Simulation summary

| formula | space group | theory | result | experiment |
|---|---|---|---|---|
| tetragonal Ta₂O₃F₄ | P4/m | r2SCAN | D_calc 5.34 g cm⁻³; cohesive energy of the solid 6.42 eV atom⁻¹ | - |
| tetragonal Cs₂K₈U₅O₂₀ | I4/mmm | r2SCAN+rVV10 | D_calc 5.45 g cm⁻³; ΔE vs. competing phases 9 meV/atom; cohesive energy of the solid 5.61 eV atom⁻¹ | - |
| cubic LiMgPtGe | F4̄3m | PBEsol | D_calc 8.39 g cm⁻³; N(EF) 0.30 per eV per atom | - |
| tetragonal MgHg₂F₄ | I4mm | r2SCAN+rVV10 | D_calc 6.61 g cm⁻³; ΔE vs. competing phases 167 meV/atom; cohesive energy of the solid 3.26 eV atom⁻¹ | - |
| defect chalcopyrite HgAl₂Te₄ | - | r2SCAN+rVV10 | D_calc 5.65 g cm⁻³; ΔE vs. competing phases -28 meV/atom; cohesive energy of the solid 3.06 eV atom⁻¹ | density = 5.81 g/cm³ (defect chalcopyrite, structure assignment marked uncertain) |
| tetragonal Ba₂Ni₃P₃H | P4/mmm | r2SCAN | D_calc 5.46 g cm⁻³; ΔE vs. competing phases 32 meV/atom; cohesive energy of the solid 4.22 eV atom⁻¹; N(EF) 0.56 per eV per atom | - |
| tetragonal Lu₄ReRu | P4/mmm | r2SCAN | D_calc 11.93 g cm⁻³; ΔE vs. competing phases 141 meV/atom; cohesive energy of the solid 5.38 eV atom⁻¹; N(EF) 0.82 per eV per atom | - |
| hexagonal KGaGe | P6₃/mmc | PBE | D_calc 3.44 g cm⁻³; ΔE vs. competing phases -36 meV/atom; cohesive energy of the solid 2.63 eV atom⁻¹; N(EF) 0.01 per eV per atom | - |
| orthorhombic Sr₃SnS₄ | Fmm2 | r2SCAN | D_calc 3.86 g cm⁻³; ΔE vs. competing phases 15 meV/atom; cohesive energy of the solid 4.52 eV atom⁻¹ | - |
| TcSb | P63/mmc | r2SCAN | D_calc 9.12 g cm⁻³; cohesive energy of the solid 4.31 eV atom⁻¹; N(EF) 0.65 per eV per atom | - |
| tetragonal MgRuSi | I4mm | r2SCAN | D_calc 5.84 g cm⁻³; ΔE vs. competing phases 43 meV/atom; cohesive energy of the solid 4.70 eV atom⁻¹; N(EF) 0.08 per eV per atom | - |
| hexagonal YCu₂Ag₃ | P6/mmm | r2SCAN | D_calc 8.25 g cm⁻³; ΔE vs. competing phases 141 meV/atom; cohesive energy of the solid 3.48 eV atom⁻¹; N(EF) 0.51 per eV per atom | - |